Within DFT-r2SCAN, a complex of P incorporated on the N sublattice and F in an interstitial position in wurtzite gallium nitride (space group P63mc) (charge -1, Cs symmetry, local vibrational mode: the 5th highest of 9, mostly of atoms other than the defect's F, in a phonon gap) (remark: its lab check passed, but had no case like this; the structure may be metastable in r2SCAN) is found to have a harmonic wavenumber of 451 cm-1.
A periodically ordered alloy containing 1 Hf_W per 16 W lattice sites in tungsten (W) (space group Im-3m) (neutral W15Hf supercell, space group Pm-3m, uniaxial tension along [100], transverse stresses relaxed) was studied in DFT-r2SCAN, where its volumetric strain at a tensile strain of 15% equals 5.5 %, its volumetric strain at a tensile strain of 17.5% equals 5.9 % and its volumetric strain at a tensile strain of 20% equals 6.1 %.
An O atom (bonded to 2 Ga and 1 Zn; 2.66 Å from the defect) at an O vacancy holding two H (charge +2; as one H on metal and a hydroxyl; the missing O was bonded to 2 In, 1 Ga and 1 Zn; nearest metals Zn at 2.0 Å, In at 2.2 Å, In at 2.3 Å, Ga at 2.5 Å and In at 3.4 Å) in amorphous In-Ga-Zn oxide (In:Ga:Zn = 1:2:1) was studied in HSE06 on r²SCAN geometries (remark: such values missed their lab check; a learned potential made the glass), where its C_Q (e²qQ/h) of ¹⁷O equals 4.81 MHz.
a Si dangling bond (backed by three O) with added S near the interface of SiO2 on the polar faces of 4H-SiC (4.6 Å into the amorphous SiO2 from interface 1, the Si face, (0001), of 4H-SiC against SiO2) was studied in HISS (remark: one site in one model; a lower structure may be missing; the same calculation in HSE06 missed its lab check), where its thermodynamic charge-state transition energy (0/-1) measured from the valence band top of 4H-SiC equals 2.28 eV.
An O atom (of a hydroxyl; neighbours Zn at 1.97 Å (which has 4 O), Zn at 2.07 Å (4 O), In at 2.27 Å (5 O); H at 0.969 Å; 0.97 Å from the defect) at interstitial H (charge +1; as a hydroxyl; nearest metals Zn at 2.4 Å, Zn at 2.5 Å, Zn at 2.7 Å, In at 2.8 Å and Zn at 3.0 Å) in amorphous In-Zn oxide (In:Zn = 1:3) (1 eV broadening, energy scale calibrated to ZnO's measured peak) was studied in r²SCAN with half a core hole (remark: not checked against measurements; a learned potential made the glass), where its peak absorption cross section at the oxygen K edge (1st peak out of 3) equals 1.15 Mb, its cross section at the 2nd of 3 maxima in the O K-edge NEXAFS equals 1.19 Mb and its O K-edge XANES peak cross-section (peak 3 of 3) equals 0.66 Mb.
Within DFT-r2SCAN, Co on Al's site in Ga3AlP4 (space group P-43m) (an ordered alloy) is found to have a m_loc(Co), q = -1, PAW-sphere projection of 2.15 Bohr magnetons and a m_loc(Co), q = -2, PAW-sphere projection of 1.69 Bohr magnetons.
A complex of Y incorporated on the Zr sublattice and a missing O atom in monoclinic zirconia (space group P21/c) (most favourable atomic arrangement for each defect charge) was studied in DFT-HSE06 (remark: the supercell may bias an open shell's anisotropy; its two charges lie on unlike sites or axes; not checked against measurements), where its (+1/0) charge transition level above the VBM at -1.5% hydrostatic volume change equals 3.878 eV, its (+1/0) charge transition level above the VBM at +1.5% hydrostatic volume change equals 3.910 eV, its thermodynamic transition level ε(+1/0) relative to the valence band maximum under -2% biaxial strain in the (001) plane equals 3.958 eV, its thermodynamic transition level ε(+1/0) relative to the valence band maximum under +2% biaxial strain in the (001) plane equals 3.894 eV, its CTL (+1/0) referenced to the valence band edge at -1% strain, uniaxial loading along [100] equals 3.914 eV and its CTL (+1/0) referenced to the valence band edge at +1% strain, uniaxial loading along [100] equals 3.864 eV.
A complex of Al incorporated on the Zn sublattice and Li incorporated on the Zn sublattice in cubic zinc selenide (charge 0, Cs symmetry, local vibrational mode: the highest of 6, mainly a stretch of Se-Li) was studied in DFT-r2SCAN, where its harmonic wavenumber equals 394 cm-1, its harmonic mode frequency ω (64-site supercell, Brillouin zone sampled at one point) equals 406 cm-1 and its ω_harm (⁶Li substituted for ⁷Li at the defect Li) equals 424 cm-1.